reaction in water in which H₂O₂ oxidizes the Si–H bond of SiH(SiH₃)₂–H (a molecular model of silicon), 4 further explicit waters, etchant at 1 mol/L, multistep oxidation by ωB97M-V/C-PCM//B3LYP-D4 (remark: this method missed its lab check; in ωB97M-V/SMD it lies below a neighboring minimum, so is no barrier from that side) => ΔG_TS1 vs. isolated reactants (Si–O bond making plus 2 H transfers, T = 25 °C) 102.0 kJ/mol
Ir(111), with a quarter layer of O in fcc hollows (2×2), band of the bend of CH bonded to two C and Ru (the 3rd highest in wavenumber of 7 such; one mode per cell) at the reacting site after the step RuCp2 → C10H9Ru* + H* (RuCp2 dissociates at a C-H bond of a ring), 1.0 nm² cell by r2SCAN+rVV10 (remark: such values missed their lab check in r2SCAN+rVV10; the product may have lower forms) => harmonic frequency 1265 1/cm, harmonic freq. (deuterated, H → D) 993 1/cm
TiTaN₂ (I4₁/amd), vacancy-mediated Au diffusion on the N sublattice, an ordered alloy by PBEsol on r2SCAN geometries (remark: the same calculation in r2SCAN missed its lab check) => activation energy for diffusion with a frozen-in vacancy concentration 2.22 eV
In₂O₃ with an amorphous structure, In atom (neighbours O at 2.05, 2.08, 2.12 and 2.33 Å; nearest metal In at 3.26 Å; 2.1 Å from the defect) with the most spin in its sphere at an O vacancy with one H 3.3 Å away (charge 0; as H on metal; the missing O was bonded to 3 In; the metals nearest to the vacant site are In at 1.6 Å, In at 2.1 Å, In at 2.4 Å, In at 3.1 Å and In at 3.8 Å) by LAK on r2SCAN geometries (remark: a learned potential made the glass; this form is never the stable one in HSE06) => spin-up minus spin-down s-electron count in the atomic PAW sphere 0.056 electrons, p contribution to the atom's net spin in its projector augmented-wave (PAW) sphere 0.064 electrons, local d spin magnetization in the PAW sphere 0.007 electrons
clean Si(001)-(2×1) surface, band of the bend of SiH bonded to three Si (2 modes per cell) at the reacting site after the step SiH3Cl(g) → SiH2Cl* + H* (at neighbouring atoms of two dimers in one row (bare Si and bare Ge)), 2.4 nm² cell by rev-vdW-DF2 (remark: the product may have lower forms) => intensity-weighted band centre (harmonic) 597 1/cm
the reaction Al(C2H5)2Cl* → Al(C2H5)Cl* + C2H5* on Al/Ru-terminated RuAl(110) by r2SCAN+rVV10//rev-vdW-DF2 (remark: this method puts whole depositions too far uphill; the slab's lower magnetic state isn't used) => reaction energy at infinite separation of the adsorbed species -0.24 eV
InF₃ (011̄2), ligand transfer F* + AlCl2(CH3) → Cl* + AlFCl(CH3), which hands Cl to a top In atom (originally bonded to 6 F), 1.17 nm² cell by HSE06-D3(BJ)//r2SCAN+rVV10 (remark: not checked against measurements) => E_ads of the reactant prior to reaction (more negative = stronger binding) -2.33 eV
reaction 2 Ni(EtCp)2(g) + 3 Al(CH3)3(g) → Ni2Al3(s) + 4 cyclo[C(CHCH3)CHCHCHCH](g) + 5/4 C2H4(g) + 13/2 CH4(g) by RPBE//rev-vdW-DF2 (remark: this method missed its lab check, putting depositions too far uphill) => ZPE-uncorrected reaction energy (electronic energies only) -4.15 eV, thermodynamic driving force as ΔG of reaction at 200 °C, each gas at 1 bar -7.88 eV, thermodynamic driving force as ΔG of reaction at 300 °C, each gas at 1 bar -8.61 eV, thermodynamic driving force as ΔG of reaction at 400 °C, each gas at 1 bar -9.32 eV
amorphous TiB₂ with one Ti atom replaced by Zr, mean over sites by RPBE on r2SCAN geometries (remark: not checked against measurements; a learned potential made the glass) => substitution energy relative to bulk Zr and bulk Ti 0.38 eV
amorphous indium-zinc oxide (1:1 In:Zn), O atom (neighbours In at 2.05 Å (which has 5 O), Zn at 2.16 Å (5 O), In at 2.18 Å (6 O), In at 2.22 Å (6 O)), defect-free, quenched sample 6, 1 eV broadening, energy scale calibrated to ZnO's measured peak by r2SCAN with a full core hole (remark: such values missed their lab check; a learned potential made the glass) => X-ray absorption onset E_onset at the O K edge (0.25 Mb criterion) 531.51 eV, center of gravity of the O K-edge absorption from 528 to 548 eV 538.37 eV, E_peak (O K-edge XAS, peak 1 of 4) 533.4 eV, hν at the 2nd of 4 O K-edge absorption maxima 537.9 eV, E_peak (O K-edge absorption, peak 3 of 4) 540.9 eV, location of the 4th of 4 maxima in the O K-edge absorption cross-section 546.3 eV
the reaction Mo(PF3)6(g) + 2 SiCl4(g) + 4 H2(g) → MoSi2(s) + 6 PF3(g) + 8 HCl(g) by optB88-vdW//rev-vdW-DF2 (remark: this method missed its lab check, putting depositions too far uphill) => thermodynamic driving force as ΔG of reaction at 200 °C, each gas at 1 bar 2.31 eV, thermodynamic driving force as ΔG of reaction at 300 °C, each gas at 1 bar 1.14 eV, thermodynamic driving force as ΔG of reaction at 400 °C, each gas at 1 bar 0.00 eV
monoclinic ZrO2 (P21/c), Pb on Zr's site, charge +1, spin 1/2, about C1 symmetry by HSE06 => sum of O atomic spin populations 1.04 electrons, sum of Pb atomic spin populations 0.00 electrons, sum of Zr atomic spin populations -0.04 electrons
protonolysis reaction SiHClI₂(g) + HI(g) → SiHI₃(g) + HCl(g) by CCSD(T)//ωB97X-D3(BJ) => ΔH_rxn at 298 K 10.8 kJ/mol
slab model of the monoclinic HfO₂ (1̄11) surface (P21/c, free-standing, 6 cation layers), 2×1 cell, bare, doped with 2 Y for Hf and 1 O vacancy per 87 Å² cell, dopants in the middle layers by r2SCAN+rVV10 (remark: not checked against measurements) => mean doping-induced bond-vector change in cation layer 1 from the surface, averaged over both faces 0.03 angstrom, mean doping-induced bond-vector change in cation layer 2 from the surface, averaged over both faces 0.05 angstrom, mean doping-induced bond-vector change in cation layer 3 from the surface, averaged over both faces 0.15 angstrom
interstitial H in amorphous InGaZnO4 of low density (5.24 g/cm³), 168-atom sample no. 1 by r2SCAN + transition-state theory (remark: a learned potential made the glass; the activation energy is too high, to judge by measurements) => activation energy of diffusion for the defect in the +1 charge state, 100–400 °C 1.21 eV, lg(D_0 / cm² s⁻¹), charge state +1, Arrhenius fit over 100–400 °C -1.7
H-passivated diamond(111) surface, with every outermost C atom capped by one H, ordered monolayer of the alkene C12H7F17 (C-H* + R-CH=CH2 → C-CH2CH2R*, R = 1H,1H,2H,2H-perfluorodecyl) by BEEF-vdW on rev-vdW-DF2 geometries (remark: this kind of calculation missed its lab check) => packing density with the lowest energy per molecule among 2.61, 3.04 and 3.65 3.04 molecules/nm²
hydroxylated monoclinic HfO₂(1̄11) surface (2.3 terminal OH/nm², 2.3 bridging OH/nm²), F atom (in F3S; bonded to S; F-S 1.70 Å) of reacted SF4 (split into F3S (on O) and F (on Hf)), coverage 0.76 per nm² by r2SCAN+rVV10 (remark: other products may be lower) => z coordinate relative to the highest non-hydrogen atom of the slab without adsorbate 2.3 angstrom
short-circuited Ru(0001)/Pca2_1-Hf₀.₅Zr₀.₅O₂(001)/Ru(0001) heterostructure, 8 cation planes thick, ordered alloy, hcp Ru strained to fit the film, abrupt single-domain model, polarization counted from cubic fluorite, polarized from bottom to top, with one O moved from the film's outermost layer into the electrode at the top interface, one per 79 Å², neutral cell, planes counted from the interface that the polarization points away from by r2SCAN+rVV10 (remark: not checked against measurements; the electrode is strained by up to 5.9%) => mean QTAIM charge of the cations in cation plane 1 2.57 e, mean QTAIM charge of the cations in cation plane 2 2.67 e, mean QTAIM charge of the cations in cation plane 3 2.67 e, mean QTAIM charge of the cations in cation plane 4 2.67 e, mean QTAIM charge of the cations in cation plane 5 2.67 e, mean QTAIM charge of the cations in cation plane 6 2.67 e
an extra Ni atom in amorphous SiO2 with one OH group to six Si, charge +1, mean over cells by r2SCAN+rVV10 on r2SCAN geometries (remark: not checked against measurements; the glass is a bond-switching model) => effective migration barrier over 10 Å, measured from the lowest site 1.00 eV
Si–N bond cleavage by F⁻ in the silicon nitride cluster model SiF₃-NHSiH₃ in aqueous solution, 2 further explicit waters, etchant at 1 mol/L, associative path by LC-ωPBE-D3(BJ)/SMD//B3LYP-D4 (remark: this method missed its lab check) => reactant-complex free energy at 25 °C, referenced to the free reactants 17.7 kJ/mol, activation free energy from the separated reactants to the first transition state (Si–F bond formation) at 25 °C 19.7 kJ/mol, ΔG(INT1, adduct) at 25 °C relative to separated reactants -42.2 kJ/mol, ΔG of the second intermediate vs. separated reactants (adduct, 25 °C) -5.3 kJ/mol, G(TS3, 2 H transfers) − ΣG(isolated reactants) at 25 °C 2.6 kJ/mol, relative Gibbs energy of intermediate 3 (adduct, 25 °C, separated reactants = 0) -64.5 kJ/mol
AlN (aluminium nitride), complex formed by B on the Al site and interstitial N, charge 0, spin 1/2, about Cs symmetry, nucleus: Al with 4 N at 1.88 to 1.91 Å, 4.21 Å from the atom with the most spin, mean of 2 alike by r2SCAN on HSE06 geometries => ²⁷Al quadrupolar coupling constant 1.64 MHz, N↑ − N↓ in the atom's Voronoi cell 0.003 electrons
homogeneous gas reaction in which GaH₂(C₂H₅) and SiH₄ swap ligands to yield GaH₃ and SiH₃CH₂CH₃ by PBE0-D3(BJ)//ωB97X-D3(BJ) (remark: not checked against measurements) => ΔH_rxn at 298 K -11.7 kJ/mol
N₂ on a fluorinated rutile SnO₂(110) slab with 4.7 terminal and 4.7 bridging F per square nanometre, coverage 0.78 per nm², intact by HSE06-D3//r2SCAN+rVV10 (remark: not checked against measurements; depends on the slab's thickness) => adsorption energy, defined as E(adsorbate/surface) − E(surface) − E(free adsorbate) -0.17 eV
Ru(0001) (clean), band of the W-F stretch of F bonded to W (one mode per cell) at the reacting site before the step WF5* → WF4* + F* (earlier: WF6 dissociates at its bond to F), 1.0 nm² cell by r2SCAN+rVV10 => average length of the stretching bonds 1.850 angstrom, longitudinal Cartesian force constant between the bonded atoms 27.4 eV/Å²